Computed values

Within r²SCAN, BaZn4Ga2 (Cmmm) is found to have a formation energy per atom of -0.25 eV per atom.

Within r²SCAN, Pd3Au3Al (Cmmm) is found to have a formation energy per atom of -0.32 eV per atom.

Within r²SCAN, La2Pd4Ga3Si (#115) is found to have a formation energy per atom of -0.88 eV per atom.

Within r2SCAN+rVV10, Ba2AgNpSe5 (#36) is found to have a formation energy per atom of -1.61 eV per atom.